When C₆H₇N₃OS (space group P2₁/c) is calculated with DD-r²SCANH, the calculated Eg (direct) is 4.802 eV.
When ZrCuAl (space group Imma) is calculated with r²SCAN+rVV10, the E_f is -0.46 eV per atom.
When CuAg₂VS₃Se (space group Cm) is calculated with PET-OMAD-S (machine-learned potential), the volume per atom is 23.4 A^3/atom.
When MgYNO (space group Pca2₁) is calculated with DFT-PBEsol (remark: doubtful), the harmonic average of the effective mass of holes over crystal directions is 0.422 m0.
We ran PBEsol+DMFT on V11Co (space group Immm) (+1.2% uniaxial strain along [001]) and found that its largest long-lived d-shell local moment in the paramagnetic state is 0.291 μ_B, its max. d-shell μ_inst is 1.914 μ_B and its quasiparticle mass enhancement is 1.315.
In experiments on NbSi2 (P6422), a = 4.785, c = 6.576 Å (CrSi2 type (C40), X-ray diffraction) and the density is 5.7 g/cm³ (hexagonal, 298 K). We ran DFT-r2SCAN on C40 NbSi₂ and found that its unit-cell edge length a is 4.796 Å, its c-axis lattice parameter is 6.579 Å, its theoretical density is 5.668 g/cm^3, its average nearest-neighbour interatomic distance is 2.576 Å and its minimum nearest-neighbour distance for Nb is 2.613 Å.
When CaBiSe₂F (space group P4/nmm) is calculated with SevenNet-l3i5 (machine-learned potential), the B0 is 46 GPa.
As measured, CdS (sphalerite, F-43m) has a band gap of 2.42 eV (298 K). When CdS (space group P6₃mc) is calculated with HSE06@PBE, the calculated Eg (direct) is 2.061 eV.
When Ne (space group Im3̄m) is calculated with DFT (LDA), the volume per atom is 14.0 A^3/atom.
When TiW₂TaC₄ (space group P2/m) is calculated with rSCAN (remark: doubtful: it includes the strain energy of another functional's geometry), the E_f is -0.42 eV per atom.
When LaFeCuAl₅ (space group Imm2) is calculated with DFT-PBEsol, the volume per atom is 17.1 A^3/atom.
When WTaPd₄ (space group P4/mmm) is calculated with PET-OMat-S (machine-learned potential) (remark: without LO-TO splitting), the top zone-centre optical mode is 202 cm-1.
When Bi₅CN₄ (space group I4/m) is calculated with WC, the calculated bandgap is 0.00 eV.
We ran SevenNet-l3i5 (machine-learned potential) on Fe2PtCo2NiGa2 (space group P-4m2) and found that its E_f is -0.30 eV per atom.
When MnPt₅Sb (space group P4/mmm) is calculated with MACE-MPA-0 (machine-learned potential), the shear modulus (VRH average) is 61.76 GPa, the VRH Young's modulus is 167.1 GPa, the single-crystal elastic constant C11 is 245.3 GPa, the single-crystal elastic constant C12 is 162.2 GPa, the single-crystal elastic constant C13 is 156.6 GPa and the single-crystal elastic constant C33 is 256.8 GPa.
We ran DFT-r2SCAN on CaV₄O₁₀ (space group Pmm2) (ferromagnetic) and found that its E_f is -2.73 eV per atom.
We ran DFT-PBEsol on Lu₃IrO (space group R3̄c) (with the lattice vectors of Sc₃IrO) and found that its calculated bandgap is 0.00 eV.
We ran optB86b-vdW on Ta₂MnAu₉ (space group P4/mmm) and found that its electronic density of states near the Fermi level (within about 0.4 eV) is 1.136 states/eV per atom, its near-EF spin polarization is -16.56 % and its maximum local spin moment is 4.058 μ_B.
In the lab, VC (NaCl type, Fm-3m) shows a band gap of 0 eV (a metal, no gap). We ran DFT-PBEsol on VC (space group Cmcm) and found that its calculated bandgap is 0.00 eV.
We ran PET-OMat-S (machine-learned potential) on Co2Al3 (space group I4/mmm) and found that its shear modulus (VRH average) is 67.77 GPa, its VRH Young's modulus is 175.8 GPa, its single-crystal elastic constant C11 is 187.3 GPa, its single-crystal elastic constant C12 is 148.5 GPa, its single-crystal elastic constant C13 is 110.5 GPa and its single-crystal elastic constant C33 is 191.4 GPa.
We ran SevenNet-0 (machine-learned potential) on LiNdSe₂ (space group R3̄m) and found that its single-crystal elastic constant C44 is 11.08 GPa, its Poisson's ratio (Voigt–Reuss–Hill average) is 0.340, its aggregate compressional wave velocity VP is 3.363 km/s, its transverse acoustic velocity vT in polycrystalline form is 1.656 km/s and its θD^el is 189.2 K.
When GeSnPAs (space group I2₁2₁2₁) is calculated with DFT-HSE06 (remark: doubtful: it includes the strain energy of another functional's geometry), the E_f is 0.19 eV per atom.
We ran DFT-r2SCAN on CrCo₂PdN (space group P4/mmm) (remark: doubtful) and found that its volume per atom is 11.3 A^3/atom.
We ran MS0 on Pt₂Ni₂Ru₃Rh (space group I4mm) and found that its electronic density of states near the Fermi level (within about 0.2 eV) is 1.165 states/eV per atom.